r2SCAN run on YSc5Pd6 [Cmmm, #65] finished: elastic constant C44 = 31.0 GPa, elastic constant C55 = 39.8 GPa, elastic constant C66 = 35.4 GPa
r2SCAN run on SrAgGe2O6 [C2/c, #15] finished: elastic constant C11 = 99.3 GPa, elastic constant C12 = 61.6 GPa, elastic constant C13 = 70.4 GPa, elastic constant C22 = 89.6 GPa, elastic constant C23 = 76.0 GPa, elastic constant C33 = 140 GPa
r2SCAN run on La2ZnSn2 [C2/m] finished: elastic constant C46 = 1.3 GPa
r2SCAN run on gadolinium pyrogermanate [C2/m, #12] finished: elastic constant C44 = 56.1 GPa, elastic constant C55 = 64.3 GPa, elastic constant C66 = 42.5 GPa, elastic constant C15 = -13.3 GPa, elastic constant C25 = 37.3 GPa, elastic constant C35 = 14.5 GPa
r2SCAN run on potassium hexafluoroaurate [R-3m, #166] finished: elastic constant C11 = 36.0 GPa, elastic constant C12 = 18.3 GPa, elastic constant C13 = 9.7 GPa, elastic constant C33 = 48.1 GPa, elastic constant C44 = 7.6 GPa, elastic constant C14 = 0.2 GPa
r2SCAN run on TiPdAu4 [C2/m] finished: elastic constant C11 = 244 GPa, elastic constant C12 = 136 GPa, elastic constant C13 = 133 GPa, elastic constant C22 = 235 GPa, elastic constant C23 = 126 GPa, elastic constant C33 = 262 GPa
r2SCAN run on HfRu5Al4 [P4/mmm] finished: elastic constant C11 = 352 GPa, elastic constant C12 = 144 GPa, elastic constant C13 = 146 GPa, elastic constant C33 = 371 GPa, elastic constant C44 = 104 GPa, elastic constant C66 = 114 GPa
r2SCAN+rVV10 run on MgSe [R3m] finished: elastic constant C11 = 75.9 GPa, elastic constant C12 = 42.3 GPa, elastic constant C13 = 35.3 GPa, elastic constant C33 = 80.0 GPa, elastic constant C44 = 15.2 GPa, elastic constant C14 = 2.6 GPa